Calculated properties

an O vacancy near the interface of amorphous Al2O3 on SnO(001), 2.7 Å into the amorphous Al2O3 from interface 1, total charge 0, reaction: the O vacancy + H2 → 2 H on its cations by r2SCAN+rVV10 + harmonic transition-state theory (remark: one path at one site in one model; the products have a lower arrangement; only H's modes are counted; no tunnelling; not checked against measurements) => kinetic isotope effect on the reverse rate constant, kH/kD, at 125 °C 1.6, kinetic isotope effect on the reverse rate constant, kH/kD, at 400 °C 1.5